First-principles data

DFT (r2SCAN) predicts that intermetallic MgAuCuSn [F-43m, no. 216] has a density of 9.435 g/cm³, a mean distance to the nearest neighbour of 2.847 Å, a lattice constant a of 6.574 Å and a mean distance from the Au site to its 8 nearest neighbours of 2.847 Å.
DFT (r2SCAN) predicts that zinc-blende ZnS (+1% uniaxial strain along [001]) has a density of 4.125 g/cm³, a mean distance to the nearest neighbour of 2.336 Å, a shortest distance from S to its first shell of neighbours of 2.336 Å, a longest distance from S to its first shell of neighbours of 2.336 Å and a mean transverse strain of -0.370 %. In the lab, unstrained ZnS (sphalerite, F-43m) shows a density of 4 g/cm³ (natural, 1.18 wt% Fe).
hybrid DFT (HSE06) gives Tl2Na2TiTe4 (thallium sodium titanium telluride) [C222, no. 21] a density of 4.327 g/cm³, a mean distance to the nearest neighbour of 2.878 Å, a lattice constant a of 7.078 Å, a lattice constant b of 14.62 Å, a lattice constant c of 7.513 Å and a mean distance from the Tl site to its 14 nearest neighbours of 4.144 Å.
hybrid DFT (HSE06) gives MgZnPt2O6 (magnesium zinc platinum oxide) [R3, no. 146] a density of 9.168 g/cm³, a mean distance to the nearest neighbour of 1.994 Å, a lattice constant a of 5.162 Å, a lattice constant c of 13.56 Å, a mean distance from Mg to its 6 nearest neighbours of 2.070 Å and a mean distance from Zn to its 6 nearest neighbours of 2.116 Å.
DFT (r2SCAN) gives CsAgCdO2 (cesium silver cadmium oxide) [C2/m, no. 12] a density of 5.974 g/cm³, a mean distance to the nearest neighbour of 2.329 Å, a lattice constant a of 15.13 Å, a lattice constant b of 3.705 Å, a lattice constant c of 8.021 Å and a β of the conventional cell of 107.7 °.
DFT (r2SCAN) predicts that Ba2Nb2O7 [C2/m] has a density of 4.234 g/cm³, a mean distance to the nearest neighbour of 1.992 Å, a lattice constant a of 8.000 Å, a lattice constant b of 10.50 Å, a lattice constant c of 5.455 Å and a β of the conventional cell of 101.4 °.
DFT (r2SCAN) predicts that AgPt2Ga [I4/mmm] has a density of 15.37 g/cm³, a mean distance to the nearest neighbour of 2.745 Å, a lattice constant a of 4.096 Å, a lattice constant c of 7.313 Å and a mean distance from the Ag site to its 12 nearest neighbours of 2.795 Å.
DFT (r2SCAN) predicts that Pd3AgAu2O6 (palladium silver gold oxide) [P2/m, no. 10] has a density of 9.233 g/cm³, a mean distance to the nearest neighbour of 2.052 Å, a lattice constant a of 4.525 Å, a lattice constant b of 5.358 Å, a lattice constant c of 6.955 Å and a β of the conventional cell of 102.0 °.